Computed values

With r2SCAN+rVV10, we obtain for Cs2F2I4Nb (space group I4/mmm) an average Bader charge of Cs of 0.83 e, an average Bader charge of Nb of 2.12 e, an average Bader charge of I of -0.60 e and an average Bader charge of F of -0.69 e.